Computed values

Q: What does HSE06 ΔSCF give for an In atom (bonded to 4 O at 2.05 to 2.07 Å; 3.0 Å from the defect's centre; 5.4 Å into the amorphous InGa3Zn2O8 from the other interface) at an O vacancy with added 2 H (charge +4; 6.2 Å into the amorphous InGa3Zn2O8 from the interface) in a stack of bilayer of a-HfO2 on top of a-InGa3Zn2O8 (remark: atoms' shifts narrowly missed their lab check; one small model of the interface; includes a wider rearrangement of the stack; atoms move off their sites; the passivant doesn't stay bonded at the defect)?
A: The core-level In 3d binding-energy shift (relative to the mean line inside the amorphous InGa3Zn2O8 without the defect) is 1.05 eV.

Task: estimate the HSE06 ΔSCF on r2SCAN geometries result for an In atom (with a share of the trapped electrons; neighbours O at 2.13, 2.19, 2.21 and 2.39 Å; nearest metal Ga at 2.86 Å; 1.9 Å from the defect) at an O vacancy (charge 0; the missing O was bonded to 2 In and 1 Ga; nearest metals Ga at 1.6 Å, In at 1.9 Å, In at 2.6 Å, Ga at 3.1 Å and In at 3.6 Å) in amorphous In-Ga oxide (In:Ga = 2:1) (remark: not checked against measurements; a learned potential made the glass).
Answer: core-level In 3d binding-energy shift (relative to its element's mean in the defect-free film) -0.19 eV

Task: estimate the r2SCAN ΔSCF result for an In atom (with a share of the trapped electrons; neighbours O at 2.11, 2.12, 2.21, 2.48 and 2.48 Å; nearest metal In at 3.02 Å; 4.49 Å from the defect) at an O vacancy holding one H (charge -1; as H on metal; the missing O was bonded to 2 In, 1 Ga and 1 Zn; nearest metals Zn at 1.8 Å, Ga at 2.0 Å, In at 2.2 Å, In at 2.6 Å and In at 3.3 Å) in a-InGaZnO (In:Ga:Zn = 3:2:1) (remark: not checked against measurements; a learned potential made the glass; it may ionize in a larger cell; metals trap two of the electrons, and in HSE06 such forms are almost never as stable as charge +1; includes a lasting rearrangement of the glass; without the cell's charged background, about 0.2 eV higher per unit of positive charge).
Answer: core-level In 3d binding-energy shift (relative to its element's mean in the defect-free film) -0.56 eV

Task: estimate the r2SCAN ΔSCF result for a metal with a share of the trapped electrons at an O vacancy (charge 0) in a-InGaZnO (In:Ga:Zn = 4:1:1) (remark: not checked against measurements; a learned potential made the glass; some sites may ionize in a larger cell; some sites aren't minima in HSE06; some sites include a lasting rearrangement of the glass).
Answer: core-level In 3d binding-energy shift (relative to its element's mean in the defect-free film, mean over the 7 sites where it's bonded to 5 O) -0.20 eV

Q: What does HSE06 ΔSCF on r2SCAN geometries give for an In atom (neighbours O at 2.10, 2.17, 2.17 and 2.39 Å; H at 1.79 Å; nearest metal Zn at 3.02 Å; 1.79 Å from the defect) at an O vacancy with one H 2.7 Å away (charge -1; as H on metal; the missing O was bonded to 2 In and 2 Zn; the metals nearest to the vacant site are In at 1.7 Å, Zn at 1.9 Å, In at 2.0 Å, Zn at 2.7 Å and Ga at 3.6 Å) in amorphous In-Ga-Zn oxide (In:Ga:Zn = 5:1:6) (remark: not checked against measurements; a learned potential made the glass; it may ionize in a larger cell; metals trap two of the electrons, and in HSE06 such forms are almost never as stable as charge +1; without the cell's charged background, about 0.2 eV higher per unit of positive charge)?
A: The core-level In 3d binding-energy shift (relative to its element's mean in the defect-free film) is -0.19 eV.

Q: What does r2SCAN ΔSCF on HSE06 geometries give for an In atom (bonded to 4 O at 1.98 to 2.32 Å; 2.9 Å from the defect's centre; 1.6 Å into the amorphous SiO2 from the interface) at an O vacancy with added N (charge +5; 0.5 Å into the amorphous InGaZnO4 from the interface) in a stack of bilayer of a-SiO2 on top of a-InGaZnO4 (remark: atoms' shifts narrowly missed their lab check; one small model of the interface; includes a wider rearrangement of the stack; an unsure alignment; atoms move off their sites; the passivant doesn't stay bonded at the defect)?
A: The core-level In 3d binding-energy shift (relative to the same atom without the defect) is 2.03 eV.

Task: estimate the r2SCAN ΔSCF result for an In atom (neighbours O at 2.09, 2.14, 2.18, 2.19, 2.20 and 2.39 Å; nearest metal Zn at 2.95 Å) in a-InGaZnO (In:Ga:Zn = 2:1:3) (defect-free, quenched sample 5) (remark: not checked against measurements; a learned potential made the glass).
Answer: core-level In 3d binding-energy shift (relative to its element's mean in the defect-free film) -0.04 eV

Task: estimate the HSE06 ΔSCF on r2SCAN geometries result for an In atom (with a share of the trapped electrons; neighbours O at 2.10, 2.19 and 2.26 Å; nearest metal In at 3.26 Å; 1.86 Å from the defect) at an O vacancy (charge 0; the missing O was bonded to 4 In; nearest metals In at 1.9 Å, In at 2.3 Å, In at 2.5 Å, In at 2.7 Å and Zn at 3.1 Å) in a-In-Zn-O (cation ratio In:Zn = 5:1) (remark: not checked against measurements; a learned potential made the glass; it may ionize in a larger cell).
Answer: core-level In 3d binding-energy shift (relative to its element's mean in the defect-free film) -0.67 eV